Simulation summary

PBEsol gives monoclinic GaIn4P4As (space group Cm) (+2% biaxial (001) strain at constant perpendicular cell length) a mean nearest-neighbor separation of 2.513 Å, a minimum distance from As to its nearest neighbors of 2.624 Å and a longest As–neighbour distance in the first coordination sphere of 2.657 Å.
r2SCAN predicts that monoclinic Sn2Ge3Si3 (space group Pm) (+2.4% biaxial (001) strain at constant perpendicular cell length) has a mean nearest-neighbor separation of 2.481 Å, a minimum distance from Sn to its nearest neighbors of 2.581 Å and a longest Sn–neighbour distance in the first coordination sphere of 2.658 Å.